{"formula": "wurtzite aluminum nitride", "sg": "P6₃mc", "case": "P-on-N substitution, defect charge +1, spin moment 1 μ_B, 1×10²⁰ defects per cm³, 300 K, BTE-RTA, phonon-electron scattering not included", "xc": "HSE06 (partly with r2SCAN force constants) + T-matrix and Boltzmann transport", "remark": "the same calculation in r2SCAN missed its lab check on dopants that give free carriers; the defect's scattering is probably a little low; leaves out scattering by the defect's spin or reorientation", "frequency below which phonons contribute 50% of κ_L [THz]": 3.1, "phonon MFP Λ at κ_cum/κ_L = 50% [nm]": 410}
{"formula": "non-crystalline InGaZnO₄ formed by cooling at 270 kelvin per picosecond", "case": "In atom (bonded to 5 O; 3.69 Å from the defect) at an O vacancy (charge +2; the missing O was bonded to 1 In, 1 Ga and 1 Zn; nearest metals In at 2.6 Å, Zn at 2.7 Å, Zn at 2.8 Å, Ga at 2.9 Å and In at 3.1 Å)", "xc": "r2SCAN", "remark": "such values missed their lab check, which had only other elements; a learned potential made the glass; includes a lasting rearrangement of the glass", "¹¹⁵In quadrupole coupling C_Q (eQV_zz/h) [MHz]": 263, "asymmetry parameter of the nuclear quadrupole interaction": 0.30}